DFT results

Compound  Space group  System  Functional  Remark  Result
SrCaPb2Te4  Imma  Imma order with 62% unlike pairs  PET-OMat-S (machine-learned potential)  -  shear modulus (VRH average) 20.37 GPa; Young's modulus E in the Hill approximation 51.43 GPa; highest zone-center phonon frequency of the computed cell 156.0 cm-1; relative energy vs. P2/m ordering -9.100 meV atom⁻¹; polycrystalline Poisson's ratio ν (Hill average) 0.263; vL (polycrystal) 3.209 km s⁻¹
PdNiCu3  C2/c  -  r2SCAN+rVV10  -  volume 11.8 Å3/atom
monosilane  I-43m, no. 217  -  r2SCAN+D3(BJ)  -  calculated direct band gap 7.431 eV
PtFe₄Ni₃ intermetallic  C2, no. 5  -  r2SCAN  -  formation energy -0.10 eV per atom
CaTl₂Bi₂ intermetallic  I4/mmm, no. 139  -  PBEsol  -  calculated density 8.943 g/cc; mean NN distance 3.158 Å; a-axis lattice constant 4.437 Å; length of lattice vector c 16.35 Å; shortest Bi nearest-neighbor distance 3.017 Å
SnH₈ (tin hydride)  I-4m2, no. 119  at 1 GPa  LDA  -  mh* (harmonic average over directions) 1.290 m0
YAs  Pm-3m  on the lattice of YSb  PBEsol  doubtful  mean magnitude of the group velocity on the Fermi surface 3.690 10⁵ m/s
BaAl2Ti2O8  P-3  -  evGW0@PBEsol  -  calculated VBM–CBM gap 6.96 eV
La₂Pt₄InSn₃ intermetallic  P-4m2, no. 115  -  TASK  -  calculated VBM–CBM gap 0.00 eV
Ag₃Ba₂Sn₃SrY₃  Imm2, no. 44  -1% biaxial strain in the (100) plane  r2SCAN  -  average DOS within approximately ±0.4 eV of the Fermi level 0.517 states/eV per atom; strain energy 1.317 meV atom⁻¹; mean in-plane stress (negative in compression) -0.702 GPa
Sn₃Se₄ (tin selenide)  C2/m, no. 12  -3% biaxial strain in the (001) plane  r2SCAN  -  average DOS within approximately ±0.2 eV of the Fermi level 0.345 states/eV per atom; strain energy 10.50 meV atom⁻¹; mean in-plane stress (negative in compression) -1.880 GPa
Sc₃FeS₆ (scandium iron sulfide)  R-3, no. 148  no spin  r2SCAN  -  average DOS within approximately ±0.4 eV of the Fermi level 0.679 states/eV per atom
CGe₃Si₃Sn  P3m1, no. 156  -  r2SCAN  -  volume 19.9 Å3/atom
TiSnPtS₆ (titanium tin platinum sulfide)  Cm, no. 8  -  rev-vdW-DF2  -  mh* (harmonic average over directions) 0.698 m0
HfPdGa intermetallic  P-62m, no. 189  -  MACE-MPA-0 (machine-learned potential)  doubtful: it relaxed to a cell whose proportions differ from the given one's by over 8%  formation energy -0.72 eV per atom
Au₂CdGeSe₂Te₂  Fmm2, no. 42  -  PBEsol  -  average DOS within approximately ±0.2 eV of the Fermi level 0.147 states/eV per atom
Mn₂CoGe (manganese cobalt germanide)  F-43m, no. 216  -  PET-OMat-S (machine-learned potential)  -  formation energy -0.19 eV per atom
Ag3Ni2F7  I4/mmm  at 16 GPa  r2SCAN  -  energy at which optical absorption first reaches 10 per micrometre 4.005 eV; optical reflectivity at a wavelength of 589 nm 8.276 %; refractive index at 589 nm 1.808; k (589 nm) 0.005; refractive index at 193 nm 1.867; k (193 nm) 0.337
RhAu intermetallic  I4₁/amd, no. 141  -  PBEsol  -  formation energy 0.21 eV per atom
B₃InN₄  Cm, no. 8  -  HSE06  -  calculated direct band gap 1.523 eV; mh* (harmonic average over directions) 0.727 m0
MgCdRh8Zn4Sn2  I4/mmm  on the lattice of MgCdRh8Zn4Ge2  PBEsol  -  B0 234 GPa
HfVO4  I41md  -  MACE-MPA-0 (machine-learned potential)  without LO-TO splitting  highest phonon wavenumber at q = 0 (without LO–TO splitting) 760 cm-1
Ti2Ta2Ru2Co3Ni3  P1  -  MACE-MPA-0 (machine-learned potential)  doubtful: the cells may differ in a second way, such as a distortion that only some of them made, so their differences needn't come from the stated change  relative energy vs. R3m ordering 5.711 meV atom⁻¹
Au3Ag4Zn2In3  P3m1  -  r2SCAN+rVV10  doubtful: it includes the strain energy of another functional's geometry  formation energy 0.02 eV per atom
MnS₂Se₂V₂  C2/m, no. 12  spins up-up-down  r2SCAN  -  net magnetization 0.42 μB/atom
BIn₄P₅  I-4m2, no. 119  -  MACE-MPA-0 (machine-learned potential)  -  shear modulus (VRH average) 29.34 GPa; Young's modulus E in the Hill approximation 78.03 GPa; second-order elastic constant C11 124.5 GPa; second-order elastic constant C12 40.91 GPa; second-order elastic constant C13 63.95 GPa; second-order elastic constant C33 102.0 GPa
Al₄Ir₄Mn₂NiPtZr₄  I-42m, no. 121  -  r2SCAN  -  calculated VBM–CBM gap 0.00 eV
Be₅Cd₃S₄Se₄  P3m1, no. 156  -  PBEsol  -  mh* (harmonic average over directions) 0.365 m0
C5H14ClN3  P21/c  at 8 GPa  HSE06+D3  -  calculated direct band gap 5.787 eV
Pr2Hf2O5S2  I4/mmm  -  r2SCAN  -  largest atomic spin magnetic moment 1.851 μ_B
CdMnSi (cadmium manganese silicide)  P4/nmm, no. 129  -  PBEsol  not the ground state  polycrystalline transverse sound velocity 2.561 km s⁻¹; Debye temperature from elastic constants 344.6 K
Al₂Ca₂InS₈V  P-42m, no. 111  -  PBEsol  -  second-order elastic constant C44 9.96 GPa; largest atomic spin magnetic moment 1.717 μ_B; polycrystalline Poisson's ratio ν (Hill average) 0.313; vL (polycrystal) 4.651 km s⁻¹; polycrystalline transverse sound velocity 2.426 km s⁻¹; Debye temperature from elastic constants 288.1 K